Simulation summary

Ag2 Ir1 Y3 [Cmmm] / DFT (r2SCAN) / intraband plasma frequency: 4.21 eV / r.m.s. Fermi speed: 4.97 ×10⁵ m/s / product of electrical resistivity ρ and carrier mean free path λ: 14.6 ×10⁻¹⁶ Ω m² / ωp,min: 3.95 eV / largest intraband plasma frequency: 4.48 eV / ρλ product along the best axis: 13.2 ×10⁻¹⁶ Ω m²
Cu1 Mg2 Sr2 [C2/c] / DFT (r2SCAN) / intraband plasma frequency: 3.31 eV / r.m.s. Fermi speed: 4.32 ×10⁵ m/s / product of electrical resistivity ρ and carrier mean free path λ: 20.7 ×10⁻¹⁶ Ω m² / ωp,min: 2.72 eV / largest intraband plasma frequency: 3.93 eV / ρλ product along the best axis: 15.9 ×10⁻¹⁶ Ω m²
Ga1 Pd4 Sc2 Si1 [Amm2] / DFT (r2SCAN) / intraband plasma frequency: 3.43 eV / r.m.s. Fermi speed: 4.71 ×10⁵ m/s / product of electrical resistivity ρ and carrier mean free path λ: 21.0 ×10⁻¹⁶ Ω m² / ωp,min: 2.39 eV / largest intraband plasma frequency: 4.61 eV / ρλ product along the best axis: 12.2 ×10⁻¹⁶ Ω m²
Ir7 Mg1 [Fm-3m] / DFT (r2SCAN) / intraband plasma frequency: 7.27 eV / r.m.s. Fermi speed: 6.20 ×10⁵ m/s / product of electrical resistivity ρ and carrier mean free path λ: 6.28 ×10⁻¹⁶ Ω m²
La4 Mg1 Zn2 [R-3m] / DFT (r2SCAN) / intraband plasma frequency: 2.54 eV / r.m.s. Fermi speed: 2.72 ×10⁵ m/s / product of electrical resistivity ρ and carrier mean free path λ: 22.2 ×10⁻¹⁶ Ω m² / ωp,min: 2.37 eV / largest intraband plasma frequency: 2.62 eV / ρλ product along the best axis: 20.8 ×10⁻¹⁶ Ω m²
Al1 Bi2 Hf6 [P-62m] / DFT (r2SCAN) / intraband plasma frequency: 1.56 eV / r.m.s. Fermi speed: 3.50 ×10⁵ m/s / product of electrical resistivity ρ and carrier mean free path λ: 72.6 ×10⁻¹⁶ Ω m² / ωp,min: 0.93 eV / largest intraband plasma frequency: 2.36 eV / ρλ product along the best axis: 31.2 ×10⁻¹⁶ Ω m²
Sr5AuAs2O [Cmc21] / r²SCAN+rVV10 / intraband plasma frequency: 1.40 eV / r.m.s. Fermi speed: 2.58 ×10⁵ m/s / product of electrical resistivity ρ and carrier mean free path λ: 70.9 ×10⁻¹⁶ Ω m² / ωp,min: 0.62 eV / largest intraband plasma frequency: 2.08 eV / ρλ product along the best axis: 35.8 ×10⁻¹⁶ Ω m²
Ge1 Y2 [P-62m] / DFT (r2SCAN) / intraband plasma frequency: 2.01 eV / r.m.s. Fermi speed: 3.55 ×10⁵ m/s / product of electrical resistivity ρ and carrier mean free path λ: 45.4 ×10⁻¹⁶ Ω m² / ωp,min: 1.34 eV / largest intraband plasma frequency: 2.92 eV / ρλ product along the best axis: 21.8 ×10⁻¹⁶ Ω m²
Ag1 Au2 Ca4 Pt1 [R-3m] / DFT (r2SCAN) / intraband plasma frequency: 5.40 eV / r.m.s. Fermi speed: 6.28 ×10⁵ m/s / product of electrical resistivity ρ and carrier mean free path λ: 11.7 ×10⁻¹⁶ Ω m² / ωp,min: 5.33 eV / largest intraband plasma frequency: 5.44 eV / ρλ product along the best axis: 11.6 ×10⁻¹⁶ Ω m²
Ga2 Nb2 Zr1 [P4/mbm] / DFT (r2SCAN) / intraband plasma frequency: 4.11 eV / r.m.s. Fermi speed: 4.33 ×10⁵ m/s / product of electrical resistivity ρ and carrier mean free path λ: 13.1 ×10⁻¹⁶ Ω m² / ωp,min: 3.22 eV / largest intraband plasma frequency: 5.48 eV / ρλ product along the best axis: 7.60 ×10⁻¹⁶ Ω m²
Hf1 Ni1 P1 [P6_3/mmc] / DFT (r2SCAN) / intraband plasma frequency: 4.31 eV / r.m.s. Fermi speed: 4.57 ×10⁵ m/s / product of electrical resistivity ρ and carrier mean free path λ: 12.9 ×10⁻¹⁶ Ω m² / ωp,min: 4.16 eV / largest intraband plasma frequency: 4.60 eV / ρλ product along the best axis: 12.5 ×10⁻¹⁶ Ω m²
In1 N1 Zr3 [C2/m] / DFT (r2SCAN) / intraband plasma frequency: 2.58 eV / r.m.s. Fermi speed: 3.60 ×10⁵ m/s / product of electrical resistivity ρ and carrier mean free path λ: 28.4 ×10⁻¹⁶ Ω m² / ωp,min: 1.41 eV / largest intraband plasma frequency: 3.51 eV / ρλ product along the best axis: 16.2 ×10⁻¹⁶ Ω m²
Mn2CoPtN [P4/mmm] / DFT (r2SCAN) / intraband plasma frequency: 2.30 eV / r.m.s. Fermi speed: 2.51 ×10⁵ m/s / product of electrical resistivity ρ and carrier mean free path λ: 25.7 ×10⁻¹⁶ Ω m² / ωp,min: 2.20 eV / largest intraband plasma frequency: 2.50 eV / ρλ product along the best axis: 21.1 ×10⁻¹⁶ Ω m²
Au4 Mg2 Zn1 [C2/m] / DFT (r2SCAN) / intraband plasma frequency: 6.89 eV / r.m.s. Fermi speed: 10.1 ×10⁵ m/s / product of electrical resistivity ρ and carrier mean free path λ: 11.4 ×10⁻¹⁶ Ω m² / ωp,min: 6.03 eV / largest intraband plasma frequency: 7.56 eV / ρλ product along the best axis: 9.50 ×10⁻¹⁶ Ω m²
Au1 La1 Pd2 [R-3m] / DFT (r2SCAN) / intraband plasma frequency: 4.86 eV / r.m.s. Fermi speed: 7.09 ×10⁵ m/s / product of electrical resistivity ρ and carrier mean free path λ: 15.0 ×10⁻¹⁶ Ω m² / ωp,min: 3.40 eV / largest intraband plasma frequency: 5.45 eV / ρλ product along the best axis: 12.2 ×10⁻¹⁶ Ω m²
IrPd2Al3 [P4/mmm] / DFT (r2SCAN) / intraband plasma frequency: 5.99 eV / r.m.s. Fermi speed: 8.92 ×10⁵ m/s / product of electrical resistivity ρ and carrier mean free path λ: 12.7 ×10⁻¹⁶ Ω m² / ωp,min: 5.88 eV / largest intraband plasma frequency: 6.05 eV / ρλ product along the best axis: 11.9 ×10⁻¹⁶ Ω m²
Cr1 Cu1 Rh2 [P4/mmm] / DFT (r2SCAN) / intraband plasma frequency: 4.14 eV / r.m.s. Fermi speed: 3.23 ×10⁵ m/s / product of electrical resistivity ρ and carrier mean free path λ: 10.4 ×10⁻¹⁶ Ω m² / ωp,min: 2.99 eV / largest intraband plasma frequency: 4.61 eV / ρλ product along the best axis: 8.47 ×10⁻¹⁶ Ω m²
In1 Mn1 Pd1 Pt1 [I-4m2] / DFT (r2SCAN) / intraband plasma frequency: 4.55 eV / r.m.s. Fermi speed: 5.89 ×10⁵ m/s / product of electrical resistivity ρ and carrier mean free path λ: 15.3 ×10⁻¹⁶ Ω m² / ωp,min: 3.43 eV / largest intraband plasma frequency: 5.01 eV / ρλ product along the best axis: 13.3 ×10⁻¹⁶ Ω m²
Al3 Rh1 Ru2 [Cmmm] / DFT (r2SCAN) / intraband plasma frequency: 6.26 eV / r.m.s. Fermi speed: 5.62 ×10⁵ m/s / product of electrical resistivity ρ and carrier mean free path λ: 8.56 ×10⁻¹⁶ Ω m² / ωp,min: 5.66 eV / largest intraband plasma frequency: 6.70 eV / ρλ product along the best axis: 7.00 ×10⁻¹⁶ Ω m²
Ir2 Ni1 W1 [I4/mmm] / DFT (r2SCAN) / intraband plasma frequency: 5.27 eV / r.m.s. Fermi speed: 4.18 ×10⁵ m/s / product of electrical resistivity ρ and carrier mean free path λ: 8.42 ×10⁻¹⁶ Ω m² / ωp,min: 5.12 eV / largest intraband plasma frequency: 5.55 eV / ρλ product along the best axis: 7.26 ×10⁻¹⁶ Ω m²
Al7 La1 [Fm-3m] / DFT (r2SCAN) / intraband plasma frequency: 6.72 eV / r.m.s. Fermi speed: 7.43 ×10⁵ m/s / product of electrical resistivity ρ and carrier mean free path λ: 9.45 ×10⁻¹⁶ Ω m²
Ag1 Mg1 Sn2 Sr1 [I-4m2] / DFT (r2SCAN) / intraband plasma frequency: 4.18 eV / r.m.s. Fermi speed: 8.99 ×10⁵ m/s / product of electrical resistivity ρ and carrier mean free path λ: 25.7 ×10⁻¹⁶ Ω m² / ωp,min: 3.45 eV / largest intraband plasma frequency: 4.50 eV / ρλ product along the best axis: 22.8 ×10⁻¹⁶ Ω m²
Cd1 Y1 Zn1 [P-62m] / DFT (r2SCAN) / intraband plasma frequency: 3.56 eV / r.m.s. Fermi speed: 4.33 ×10⁵ m/s / product of electrical resistivity ρ and carrier mean free path λ: 18.2 ×10⁻¹⁶ Ω m² / ωp,min: 2.39 eV / largest intraband plasma frequency: 5.16 eV / ρλ product along the best axis: 9.06 ×10⁻¹⁶ Ω m²
Ba2 In2 P1 Sb2 [P-1] / r²SCAN+rVV10 / intraband plasma frequency: 3.82 eV / r.m.s. Fermi speed: 8.92 ×10⁵ m/s / product of electrical resistivity ρ and carrier mean free path λ: 31.9 ×10⁻¹⁶ Ω m² / ωp,min: 1.12 eV / largest intraband plasma frequency: 4.96 eV / ρλ product along the best axis: 19.2 ×10⁻¹⁶ Ω m²